RbLiZrF₆ in P312 / PBE0+SOC / calculated smallest direct gap 10.16 eV
CaAuHg3 in I4mm / HSE06 hybrid DFT / density of states within about 0.2 eV of the Fermi level 0.383 states/eV per atom